First-principles data

GW (G0W0@r2SCAN) predicts that κ-aluminum trifluoride has a calculated Eg^dir of 13.76 eV, a quasiparticle renormalization factor Z at the VBM of 0.85 and a QP renormalization factor Z_CBM of 0.91. Experiment gives AlF3 (R-3c) a band gap of 11.0 eV (approximate value).